r2SCAN meta-GGA run on HfNb3O8 (space group Immm, #71), at 12 GPa finished: a = 5.970 Å, b-axis lattice constant = 6.716 Å, unit cell dimension c = 6.863 Å, mass per unit volume = 7.063 g cm⁻³, avg. NN distance rNN = 1.987 Å, shortest Hf–X distance (X in the first shell) = 2.059 Å
GGA-PBEsol run on NbV (space group Pm-3m, #221), on the lattice of NbW finished: electronic DOS in a window of about ±0.2 eV centered on the Fermi energy = 1.918 states/eV per atom, average electron speed at the Fermi level = 3.922 10⁵ m/s, largest atomic spin magnetic moment = 0.000 μB
PET-MAD-S 1.6 (machine-learned potential) run on GaBNSb (space group Pmm2, #25) (remark: without LO-TO splitting) finished: maximum zone-center phonon frequency (no LO-TO splitting) = 1081 cm-1
GGA-PBE run on ordered AlP0.5Sb0.5 (space group R3m, #160), +0.5% biaxial strain in the (0001) plane finished: energy relative to the unstrained structure = 0.456 meV per atom, average in-plane normal stress (+ tensile, − compressive) = 0.658 GPa